Crystal; Symmetry; System; Method; Remark; Energy of adsorption of hydrogen from D4-corrected HSE06 [eV]
cubic Zr7WN8; Fm-3m; (100)-oriented surface; the study of adsorption in HSE06+D4 (starting from r²SCAN's structures); -; -1.05
orthorhombic Sr4SiTeSe; Pnma; (001)-oriented surface; the study of adsorption in HSE06+D4 (starting from r²SCAN+rVV10's structures); at this coverage; -0.31